Mg$_2$Ag$_3$PdZn$_2$ (space group Fmmm, no. 69) / r2SCAN / density of electronic states g(E) within roughly 0.4 eV on either side of the Fermi level 0.289 states/eV per atom / highest Gamma-point phonon wavenumber of the calculated cell 276.0 cm-1
Hg$_3$Zn$_5$S$_4$Te$_4$ (space group Pm, no. 6), Hg$_{\mathrm{i}}$[0], 32-atom supercell, elemental reference states / r2SCAN / formation energy E$_f$ 2.18 eV
B3 aluminum antimonide, Ge$_{\mathrm{Al}}$, 1 out of 27 / PET-OMat-S (machine-learned potential) / substitution energy 0.81 eV
BaMgAl2Si (space group Imm2), neutral Mg-on-Al antisite (4-fold site), 25-atom cell, from the pure elements / PET-MAD-S 1.6 (machine-learned potential) / formation energy E$_f$ -0.04 eV